DFT results

1. tetragonal TeO2(101) covered by cubic SrZrO3(100): r2SCAN+rVV10 work of separation 1.28 J/m², d_min (film–substrate) 2.00 Å, interface dipole -0.644 eV
2. orthorhombic KAuO2(011) covered by antifluorite Na2O(111): r2SCAN+rVV10 work of separation 0.455 J/m², d_min (film–substrate) 2.31 Å, interface dipole -0.653 eV
3. hexagonal Sr(10-11) contact on cubic CaO(100): r2SCAN+rVV10 with HSE06 band edges (remark: this method failed a lab check: a barrier's change between two metals on one substrate) electron barrier height 0.905 eV, hole barrier height 4.41 eV
4. In0.25Ga0.75As/In0.5Al0.5As0.875Sb0.125 on InP(001): HSE06 + SOC conduction band lineup (In0.5Al0.5As0.875Sb0.125 measured from In0.25Ga0.75As) 0.436 eV, valence band lineup (In0.25Ga0.75As measured from In0.5Al0.5As0.875Sb0.125) 0.160 eV, computed energy gap of In0.25Ga0.75As 0.609 eV, computed energy gap of In0.5Al0.5As0.875Sb0.125 1.21 eV
5. orthorhombic YNi4Si (space group No. 65), (100)-oriented surface, no spin: r²SCAN surface energy γ 2.13 J/m²
6. 1L-PdS2 on a 1T-TaSe2 electrode: r2SCAN+rVV10 with HSE06 band edges (remark: this method failed a lab check: a barrier's change between two contacts, against spectra) electron barrier height 1.07 eV, hole barrier height 1.17 eV
7. cubic Dy2O3(110) covered by fcc Pd(110): r2SCAN+rVV10 (remark: this method failed a lab check: work of separation) work of separation 1.86 J/m²
8. bcc Na(110) contact on trigonal CaMg2Sb2(0001): r2SCAN+rVV10 with HSE06 band edges (remark: this method failed a lab check: a barrier's change between two metals on one substrate) electron barrier height 0.142 eV, hole barrier height 1.03 eV
9. cubic SrTiO3(100) covered by hexagonal NbN(10-10): r2SCAN+rVV10 d_min (film–substrate) 1.88 Å, interface dipole 1.28 eV
10. tetragonal CuBe2GaS4 (space group No. 82), (110)-oriented surface: r²SCAN surface energy γ 1.11 J/m²
11. cubic GaAs(100) covered by tetragonal PrOBr(001): r2SCAN+rVV10 work of separation 0.375 J/m², d_min (film–substrate) 3.04 Å, interface dipole -0.372 eV
12. Im-3m Mo(100) on P4/nmm SrTiN2(001): r2SCAN+rVV10 d_min (film–substrate) 1.93 Å, interface dipole 2.78 eV